Simulation summary

compound	symmetry	case	theory	kinetic energy of the struck atom (at 5.37 fs) [eV]	kinetic energy of the struck atom (at 8.1 fs) [eV]	kinetic energy of the struck atom (at 12.28 fs) [eV]	kinetic energy of the struck atom (at 18.09 fs) [eV]	kinetic energy of the struck atom (at 25.94 fs) [eV]	kinetic energy of the struck atom (at 39.04 fs) [eV]
GaN	P6_3mc	lattice Ga atom given an initial recoil energy, wurtzite structure, bonded to 4 N, 192-atom cell at 0 K, kicked about 3° off the line of one of its bonds, away from that neighbour, 67° from pointing at a bonded neighbour, 72° from the c axis, on a line that passes 1.3 Å from the Ga atom 4.3 Å ahead, one trajectory after a recoil of 24.8 eV	r2SCAN molecular dynamics	23.60	22.57	20.80	17.84	13.20	7.31